* AgBiO2 [P4mm]: PBE+D3(BJ) a-axis lattice constant 4.072 Å, calculated density 9.553 g/cc, avg. NN distance rNN 2.289 Å
* In3AlN3As [Pmmm]: PET-MAD-S 1.6 (machine-learned potential) atomic volume 14.3 Å³ per atom
* HFeSe2 [Pnnm]: PBEsol ΔEf -0.18 eV atom⁻¹
* Rh2O3(II)-type Ga2O3: PBE (remark: doubtful) hole conductivity effective mass (directional harmonic mean) 2.135 m_e
* CrPCl, nanosheet, +3% uniaxial strain in its plane, at right angles to a shortest lattice vector, other dimensions held: HSEsol max. atomic spin moment ms 2.898 μ_B
* BaSnZrNbO6 [F-43m]: SevenNet-l3i5 (machine-learned potential) minimum optical phonon frequency ω_min at the Γ point (imaginary modes negative) -62.58 cm⁻¹
* HfZrS4 [C2/m]: PBE+D3(BJ) a-axis lattice constant 13.07 Å, b-axis length 3.615 Å, length of lattice vector c 6.263 Å, calculated density 5.088 g/cc, avg. NN distance rNN 2.539 Å, ∠(a, c) of the conventional cell 118.6 deg
* TaO2F [P4_2/mmc], +3% biaxial strain in the (001) plane: PBE atomic volume 16.2 Å³ per atom
* In2GaAlO6 [P-6m2]: MACE-MPA-0 (machine-learned potential) (remark: without LO-TO splitting) top zone-centre optical mode 685 cm⁻¹
* In2AlP2As [Imm2], -3% uniaxial strain along [010]: PBEsol atomic volume 24.1 Å³ per atom
* Ge3Si [P-6m2], +1% uniaxial strain along [0001]: LDA E(ε) − E(0) 1.105 meV/atom, uniaxial stress (tension positive) 1.642 GPa
* BiNb2Ge2Sb [P4mm], -1.6% biaxial strain in the (100) plane: LDA computed Eg 0.00 eV
* TiSi2O6 [C222], at 4 GPa: PBE (remark: doubtful) effective mass of electrons 2.89 m_e
* MnNi4Co5 [P3m1], +1.5% uniaxial strain along [1-100]: MEAM (force field) E(ε) − E(0) 1.805 meV/atom, uniaxial stress (tension positive) 3.446 GPa
* Ga2Ir [P4/mmm]: PBE minimum optical phonon frequency ω_min at the Γ point (imaginary modes negative) 95.43 cm⁻¹
* InSe [Pnnm]: HSE06@PBE computed Eg 1.43 eV [expt.: InSe (phase not stated): band gap = 1.2 eV (direct, bulk)]